When thermal ALD of Ir on Ir(211) from Ir(C2H4)2Cp, then H2O (doses: 10 Pa for 2 s then 100 Pa for 10 s, with 5 s purges) is calculated with a mean-field microkinetic model on optB88-vdW//rev-vdW-DF2 (worse than guessing on published processes) (remark: this model missed its lab check; every site acts as a step edge in the model; the precursor already loosens a ligand as it lands; the model has no sink for the precursor's carbon, so any that stays limits growth; no growth of Ir, with solid C favoured; that may be false, as this functional puts deposition too far uphill; a gap in growth may be false, as a full layer can jam in the model), the net Ir growth per cycle (200 °C) is 0.00 atoms/nm².